Q: What does r²SCAN give for Ba3Ru2O7 in Cmmm?
A: The mean Ru spin magnetic moment including the spin polarization it induces is 2.06 μB.

Q: What does r2SCAN+U give for europium polonide (EuPo) in Fm3̄m?
A: The mean Eu spin magnetic moment including the spin polarization it induces is 6.98 μB.

Q: What does r2SCAN+U give for WMoF6 in R-3?
A: The mean W spin magnetic moment including the spin polarization it induces is 3 μB and the mean Mo spin magnetic moment including the spin polarization it induces is 3 μB.

Task: estimate the r2SCAN+U result for FrEuCl₃ in P4/mbm.
Answer: mean Eu spin magnetic moment including the spin polarization it induces 6.96 μB